Computed values

Sr2ZrTiO6 in Fm-3m | GGA-PBE (remark: doubtful: it includes the strain energy of another functional's geometry) | energy of mixing from SrTiO3 and SrZrO3 in the Pm-3m structure: 1.668 meV/atom